1. Sr2BiNbS6 (P4/mmm): MACE-MPA-0 (machine-learned potential) E$_{f}$ -0.95 eV atom⁻¹
2. Sn$_{5}$Ge$_{7}$ (Cm): MACE-MPA-0 (machine-learned potential) E$_{f}$ 0.06 eV atom⁻¹
3. TiIrSi2 (Pmc21): DFT-LDA E$_{f}$ -0.62 eV atom⁻¹
4. Ga$_{3}$AsSb$_{2}$ (Imm2): PET-OMAD-S (machine-learned potential) E$_{f}$ -0.18 eV atom⁻¹
5. Cd$_{3}$S$_{2}$Se (Cm): GGA-PBE E$_{f}$ -0.63 eV atom⁻¹
6. Ge4Se3S (Cmc21): PET-MAD-S 1.6 (machine-learned potential) (remark: doubtful: it includes the strain energy of another functional's geometry) E$_{f}$ -0.19 eV atom⁻¹
7. ordered WS$_{1.25}$Se$_{0.75}$ (Pm), Pm-ordered, unlike-pair fraction 46%: PET-OMAD-S+D3(BJ) (machine-learned potential) E$_{f}$ -0.85 eV atom⁻¹
8. Li3VF6 (P21/c): PBE+U E$_{f}$ -3.21 eV atom⁻¹
9. Cs6OCl4 (R-3c): GGA-PBE E$_{f}$ -1.73 eV atom⁻¹
10. WMo$_{2}$S$_{9}$ (P$\bar{3}$m1): revPBE (remark: doubtful: it includes the strain energy of another functional's geometry) E$_{f}$ 0.03 eV atom⁻¹
11. cubic AlLaO$_{3}$: optB86b-vdW E$_{f}$ -3.61 eV atom⁻¹; vs measured: AlLaO3 (perovskite, R-3c): formation enthalpy -1801.6 kJ/mol (298 K)
12. NbW4GeSi9 (I4mm): vdW-DF-cx (remark: doubtful: it includes the strain energy of another functional's geometry) E$_{f}$ -0.35 eV atom⁻¹